LDA on r2SCAN+rVV10 geometries run on unsupported (001) nanosheet comprising 6 cationic layers of m-Hf₀.₅Zr₀.₅O₂ (P21/c), Hf and Zr in alternate planes, 2×1 cell, bare, doped with 2 Nd for Hf and 1 O vacancy per 53 Å² cell, dopants in the outermost cation layer at the face with the lower vacuum level before doping (remark: not checked against measurements; includes a lasting rearrangement of the host) finished: solution energy (taking up hexagonal Nd2O3 and giving off monoclinic HfO2) = -0.689 eV per Nd, change on doping in the vacuum-level step (face with the higher vacuum level before doping minus face with the lower vacuum level before doping) = 1.37 eV